Computed values

[r2SCAN+rVV10] hydrogenated amorphous silicon carbonitride (SiCN:H) with 21% H (modelled as Si46N32C26H28), reaction Si-H + HCl → Si-Cl + H2 of one molecule with one Si-H bond, lowest found in a search over such bonds (remark: barely checked against measurements; the glass is a bond-switching model; this glass's gap and easiest reactions may be those of defects; probably about 0.2 eV too low, to judge by coupled cluster on molecules): transition state energy E_TS (referenced to the free gas and pristine glass) = 0.75 eV
[r2SCAN on HSE06 geometries] β-Ga2O3, pair made of a Fe-for-Ga substitution and an In-for-Ga substitution, charge 0, spin 5/2, on the Ga site with 6 O at a mean 2.00 Å and the Ga site with 6 O at a mean 2.00 Å, about C1 symmetry, nucleus: O with 3 Ga at 1.86 to 2.09 Å and 1 Fe at 2.07 Å, 2.07 Å from the atom with the most spin: electric quadrupole interaction constant eQV_zz/h of O-17 = -2.62 MHz, Voronoi spin population of the atom = 0.094 electrons
[HSE06 on r2SCAN geometries] amorphous In-Ga oxide (In:Ga = 1:5), O atom (bonded to 3 Ga; 3.71 Å from the defect) at interstitial H (charge +1; as a hydroxyl; nearest metals Ga at 2.3 Å, Ga at 2.6 Å, Ga at 2.8 Å, Ga at 2.8 Å and Ga at 2.8 Å) (remark: such values missed their lab check; a learned potential made the glass): ¹⁷O quadrupolar coupling constant C_Q = 5.03 MHz
[optB86b-vdW] a bilayer of MoSSe (Se-Mo-S from the bottom) on MoSSe (S-Mo-Se from the bottom) in AbA BcB stacking, under a vertical pressure of 2 GPa, sites lettered from the bottom, anions in capitals (remark: not checked against measurements): ΔV (top vacuum − bottom vacuum) = -60.2 mV, interlayer shear mode frequency in the rigid-layer approximation = 24.8 1/cm, interlayer breathing mode frequency in the rigid-layer approximation = 42.7 1/cm, valence band splitting at the K point (top two bands) = 73 meV, average electrostatic potential at the top-layer atoms relative to the bottom-layer atoms = -55.5 mV
[r2SCAN] HfC in Fm-3m, migration of the Re interstitial: Q_B(Re, TS) from Bader charge analysis = 0.59 e, Re magnetic moment at the saddle point = 0 Bohr magnetons, defect relaxation volume in the saddle-point configuration = 27.0 Å3, minimum Re-C distance at the transition state = 1.92 angstrom, minimum Re-Hf distance at the transition state = 2.23 angstrom
[HSE06 on r2SCAN geometries] amorphous Ga-Zn oxide (Ga:Zn = 5:1), Zn atom (bonded to 5 O at 2.02 to 2.16 Å), defect-free, quenched sample 7 (remark: such values missed their lab check; a learned potential made the glass): zinc-67 quadrupolar coupling C_Q = 25.4 MHz
[r2SCAN ΔSCF] amorphous SiO2 between TaN(001) electrodes with 4.0 more O per nm², Ta atom (bonded to 2 O at 1.93 to 2.30 Å and 4 N at 2.13 to 2.31 Å; bonded to the added O; in the electrode's outer plane) at O on N's site (in the electrode's outer plane) in a stack (remark: atoms' shifts narrowly missed their lab check; one small model of the interface): ΔBE (Ta 4f, same atom, with defect minus without) = -0.22 eV
[one-shot HSE06 on r2SCAN+rVV10 orbitals and geometries] isolated slab with 6 metal-atom layers built from bulk antipolar Pbca HfO2 in the (100) orientation, HCl adsorbed on both surfaces at 2 per 26 Å² each, indexed to lattice parameters 10.0, 5.2 and 5.0 Å (remark: not checked against measurements; the bare film is only metastable): mean HCl uptake energy per molecule, relative to the adsorbate-free film (negative if downhill) = -1.688 eV
[transition-state theory on HSE06-D3(BJ)//r2SCAN+rVV10] β-Si3N4(0001) slab capped with 6.0 OH/nm² and 6.0 NH/nm², etch step (*N)SiF3 + HCl(g) → *NH + SiClF3(g) (HCl breaking the last Si-N back bond; once the site has reacted with 2 HF), computational cell spanning 1.50 nm² in the surface plane (remark: r2SCAN+rVV10 missed its lab check on barriers; a higher saddle may lie on the way; a proton is already shared or passed in the adsorbed state; other bonds change too; the reference surface relaxed to a lower form; the surface is metastable, as it has a lower form): log10 k (k in s⁻¹, reaction from the adsorbed state, 25 °C) = -10.9, log10 k (k in s⁻¹, reaction from the adsorbed state, 250 °C) = -0.7, log10 k (k in s⁻¹, reaction from the adsorbed state, 600 °C) = 4.8
[r2SCAN] Si in Fd-3m, interstitial F at the perfect screw dislocation, Burgers vector 1/2⟨110⟩, line along ⟨110⟩, core structure: glide set, reconstructed with a double period, one defect per 15.4 Å of line (remark: this method missed its lab check): dislocation binding energy for a Fermi level 0.21 eV above the valence band maximum, positive if attractive = 1.28 eV, dislocation binding energy for a Fermi level 0.57 eV above the valence band maximum, positive if attractive = 1.46 eV
[r2SCAN] Sc-doped antipolar orthorhombic Pbca HfO2 with 6.25% Sc on the cation sites and 1.56% charge-compensating O vacancies on the O sites, in-plane lattice fixed to the polar phase's (001) plane at +3% biaxial strain, most stable orientation of this phase, one Hf30Sc2O63 special quasirandom structure (remark: not checked against measurements): relative energy with respect to the ferroelectric Pca2_1 film = -22.9 meV per formula unit
[optB88-vdW//rev-vdW-DF2] reaction (CH3)2NNH2* → N(CH3)2* + NH2* on Ru(0001) precovered with 1.3 dmbd per nm², 1.59 nm² cell, dmbd: 2,3-dimethylbutadiene (remark: the same calculation in rev-vdW-DF2 missed its lab check on clean surfaces' barriers): barrier height from the adsorbed reactant to the transition state = 0.36 eV
[PBEsol] Ti-doped Σ17(530)[001] symmetric tilt grain boundary in bcc Mo, 1.15 solutes per nm² of boundary (remark: the same calculation in r2SCAN missed its lab check; the solute's site lies off the boundary plane): ΔE_seg of the lowest-energy segregation site vs. the most stable bulk Mo site (negative = favourable) = 0.11 eV
[PBEsol ΔSCF on r2SCAN geometries] α-quartz SiO2, pair made of a Hf-for-Si substitution and a K interstitial, charge +1, atom: Hf with 4 O at 1.91 to 1.97 Å, part of the defect (remark: such values missed their lab check, which had only other elements; the frozen core may make Hf's shifts 10 to 20% too large): Hf 4f core-level binding energy shift relative to substitutional Hf on the Si site in charge state 0 = 0.84 eV
[rev-vdW-DF2] cyclo[CH(O)CH2CH2CHCHCH2CH2CH]* + * → cyclo[CCH(O)CH2CH2CHCHCH2CH2]* + H* over Ir(100) (remark: not checked against measurements): reaction energy with each species adsorbed separately = -0.98 eV
[r2SCAN] Ru substituting for W at the coincidence interface of tetragonal WSi2(110) with N-terminated TiN(111), one solute atom per 0.71 nm², matched at 4:9 surface cells, rotated by 0.2°, TiN strained by 1.2% and 0.4% (remark: this method missed its lab check; an idealized interface, with no sites tried inside the TiN; the fracture surfaces are metastable): Rice-Wang embrittlement energy per solute atom, signed negative for embrittlers and positive for cohesion enhancers, solute ending up on the WSi2 fracture surface = -0.25 eV, change in work of separation per unit area, solute on the WSi2 fracture surface = -0.06 J/m2
[r2SCAN with a full core hole] low-density a-InGaZnO4 (ρ = 5.24 g/cm³), O atom (of those within 4 Å) whose 1s level changes most at an O vacancy (charge 0) (remark: such values missed their lab check; a learned potential made the glass; some sites aren't minima in HSE06; some sites include a lasting rearrangement of the glass): O K-edge XAS onset energy averaged over 33 sites (at a cross section of 0.25 Mb, broadened by 1 eV, aligned to the experimental ZnO peak) = 531.81 eV, O K-edge onset (σ = 0.25 Mb, 1 eV broadening, calibrated to expt. ZnO peak, min. of 33 sites) = 530.51 eV, upper end of the range of oxygen K-edge onsets across 33 sites (defined at 0.25 Mb, 1 eV spectral broadening, energy axis calibrated with the measured ZnO peak) = 532.57 eV, 1σ spread in the O K-edge onset energy across 33 sites = 0.52 eV, mean O K-edge absorption threshold energy over the 4 sites coordinated to 1 Ga and 2 Zn (defined at 0.25 Mb, 1 eV broadening, energy axis calibrated on the measured ZnO peak) = 532.09 eV, mean O K-edge absorption threshold energy over the 3 sites coordinated to 1 Ga and 3 Zn (defined at 0.25 Mb, 1 eV broadening, energy axis calibrated on the measured ZnO peak) = 532.34 eV
[r2SCAN-D4/SMD//B3LYP-D4] oxidation of the In–P bond in the InP cluster model In(OH)2(H2O)-PH2 by Br2 in aqueous solution, 3 additional explicit water molecules, 1 M etchant, stepwise oxidation, alternative to the lowest pathway found (remark: this method missed its lab check; rough, as a constrained structure stands in for a saddle; the metal has fewer neighbors than in many solids, so may react far more easily than its film; the metal may hold too few waters; ωB97M-V's barriers on metals are below measured ones): Gibbs free energy of activation ΔG‡ at 25 °C for the greatest climb from the reactants or any previously reached minimum = 15.8 kJ/mol
[ωB97M-V/SMD//B3LYP-D4 with 12 explicit outer waters] the aqueous equilibrium [Co(C3H4N2)(H2O)5]³⁺ + C3H4N2 ⇌ [Co(C3H4N2)2(H2O)4]³⁺ + H2O, ligand, in any protonation state: imidazole (remark: this method missed its lab check; the method's mean absolute error on like measurements is 2.5 log units; a species may have a lower form): decadic logarithm of the complexation constant at 25 °C = 2.6, standard Gibbs energy of reaction (Δ_rG°) at 25 °C = -15.0 kJ/mol
[r2SCAN] O vacancy in the interfacial region between HfO2 and the In-terminated InP(001) substrate, 0.3 Å into the amorphous HfO2 from interface 1, the upper cation-terminated (001) face of InP against HfO2, at a site bonded to 1 Hf + 2 In (remark: one site in one model; a metastable level in HSE06; includes a wider rearrangement of the stack; the same calculation in HSE06 missed its lab check): ε(+1/0) − E_VBM, InP = 0.73 eV
[PBEsol ΔSCF on r2SCAN geometries] 4H-SiC, pair made of a F-for-C substitution and a Ti-for-Si substitution, 4H polytype, charge +1, on the C site with 4 Si at 1.88 to 1.90 Å and the Si site with 4 C at 1.88 to 1.89 Å, atom: C with 3 Si at 1.86 to 1.88 Å and 1 Ti at 1.98 Å, 2.0 Å from the defect (remark: such values missed their lab check): C 1s XPS chemical shift vs. the equivalent site in the defect-free crystal = -0.04 eV, C 1s BE shift referenced to the mean over C sites in the pristine host = -0.06 eV
[LDA] Al- and P-codoped o-Hf0.5Zr0.5O2 (Pca2₁), Al at 3.12% and P at 3.12% of the cation sublattice, zero stress, one Hf15Zr15AlPO64 SQS supercell, coherent switching, oxygen moving across the cation planes, Pbcm pathway (remark: the same calculation in r2SCAN+rVV10 missed its lab check; real films switch at far lower fields): intrinsic coercive field from max. dE/dP along the path, forward switching = 22.5 MV/cm, backward intrinsic coercive field (maximum-slope estimate from the switching path) = 25.5 MV/cm
[r2SCAN] AlAs, pair made of a Si-for-Al substitution and a vacancy on the Al sublattice, charge 0, Cs symmetry, atom: the defect's Si, with 4 As as neighbours (remark: the ground state's spin is unsure): on-site IFC along the stiffest principal axis (rest of the lattice fixed) = 13.4 eV/Å², on-site force constant along the intermediate principal axis (all other atoms fixed) = 11.1 eV/Å², on-site force constant along the softest direction (all other atoms fixed) = 11.1 eV/Å²
[r2SCAN] tungsten on the gallium site near the interface of a-HfO2 on a-InGaZnO4, distance from interface 1 into the amorphous InGaZnO4: 2.8 Å (remark: one site in one model; one charge is only metastable; the glass itself may hold the carrier): thermodynamic transition level ε(+2/+1) relative to the valence band maximum of amorphous InGaZnO4 = 1.80 eV
[r2SCAN] germanium at the coincidence-lattice interface of copper (111) with the tantalum-terminated (0001) face of WC-type TaN, one impurity atom per 0.66 nm², near-coincidence match of 4:3 surface cells, in-plane rotation 30°, misfit accommodated by straining TaN -0.6% and -0.6% (remark: not checked against measurements; an idealized interface, with no sites tried inside the TaN): lowest segregation energy, referenced to a substitutional site in bulk Cu (negative values favour segregation) = -0.44 eV
[PBE0-D3(BJ)/SMD//B3LYP-D4] cleavage of the Si-O bond in Si(C6H5)(OH)2-OSiH3 by aqueous HF2⁻, a cluster model for low-k dielectrics and silane monolayers, 3 additional explicit water molecules, 1 M etchant, associative mechanism (remark: this method missed its lab check; the change with temperature is unreliable): lg(k/s⁻¹) per bond from Eyring theory at 80 °C and c(etchant) = 1 mol/L = 3.8
[ωB97X-D3(BJ)] SiBr4 + GeH3 → SiBr3 + GeH3Br (abstraction, gas phase): Δ_rS(298 K, 1 bar) = 24.3 J/(mol K), zero-point vibrational energy contribution to the heat of reaction = 6.8 kJ/mol
[r2SCAN ΔSCF on r2SCAN+rVV10 geometries] bare Cu(100) slab, C atom (bonded to 3 F and C; one of 2 alike) of intact adsorbed hexafluoroacetylacetone (enol), adsorbed at a surface density of 0.99 × 10¹⁴ per cm² (remark: its lab check passed, but had no case like this): C 1s binding energy (referenced to the Fermi level, calibrated to one measured line) = 291.42 eV
[optB88-vdW//rev-vdW-DF2] Si3H8* dissociation to SiH3SiH2SiH2* + H* on the (112) face of Si-terminated tetragonal MoSi2 carrying 9.7 CO per nm², 1.24 nm² of surface per periodic cell (remark: the same calculation in rev-vdW-DF2 missed its lab check on clean surfaces' barriers; the layer has a lower arrangement that the search missed; the surface itself rearranges; counts from the reactant's rearranged layer; the top may be too high, as its layer is in a higher form than the reactant's; may include a further rebuilding of the surface; it binds differently on the clean surface; the top lies below the separated reactants or products): ΔΔE_TS (covered − clean, each vs. gas phase) = 0.37 eV
[binary-encounter-Bethe (BEB) theory on G0W0 levels//ωB97X-D3(BJ)] gaseous MnO3Cl, name: chlorotrioxomanganese (remark: not checked against measurements): total ionisation cross section σ_ion for 200 eV electrons = 9.12 Å², total ionisation cross section σ_ion for 500 eV electrons = 5.79 Å², total ionisation cross section σ_ion for 1000 eV electrons = 3.63 Å²
[r2SCAN] Ti substituting for Al at the coincidence interface of Al3Sc(111) with Ru(0001), one solute atom per 0.87 nm², matched at 3:13 surface cells, rotated by 16.1°, Ru strained by 2.7% and 2.7% (remark: not checked against measurements; an idealized interface, with no sites tried inside the Ru): ΔE_seg for the lowest-energy segregation site, bulk Al3Sc substitutional reference (negative = attractive) = -0.42 eV
[HSE06 on r2SCAN+rVV10 geometries] monoclinic (P21/c) Hf0.5Zr0.5O2, clamped to the polar phase's (011) plane at -2% biaxial strain, in its own lowest orientation, one quasi-random Hf16Zr16O64 cell (remark: not checked against measurements): calculated band gap = 5.62 eV